DFT results

[PBEsol] La3MnAlS7 [P63, No. 173], spins ferromagnetic: largest on-site spin moment = 4.067 Bohr magnetons
[BEEF-vdW] Ca4SiGe3 [Cm, No. 8], on the lattice of Sr4SiGe3: density of states within about 0.2 eV of the Fermi energy = 0.433 states/eV per atom
[PBEsol] SrCuTeO6 [P312, No. 149]: net magnetization = 0.11 μ_B/atom
[OFR2] Pt2Pd2Ni5 [C2/m, No. 12]: net magnetization = 0.57 μ_B/atom